First-principles data

r2SCAN+rVV10 run on α-cristobalite SiO2(101) with 4.9 single silanols per nm², band of the antisymmetric C-H stretch of CH3 bonded to C (4 modes per cell) at the reacting site after the step O-H* + Ru(EtCp)(dmpd) → O-Ru(dmpd)* + EtCpH (dmpd = 2,4-dimethylpentadienyl), 1.6 nm² cell (remark: the product may have lower forms) finished: d_avg of the bonds involved in the stretching mode = 1.093 Å, bond-projected interatomic force constant in Cartesian coordinates = 29.9 eV/Å²